RPBE on r²SCAN geometries gives one impact of a neutral 25 eV He atom on adsorbate-free W(100) (incident along the normal, on a line that passes 0.90 Å from W at the top and 1.31 Å from W 1.5 Å below the top, slab at 0 K) (remark: not checked against measurements; one trajectory, not a mean) a lasting energy change (of the relaxed slab holding the He and whatever left it, at rest, over the untouched slab and the free projectile) of 6.52 eV.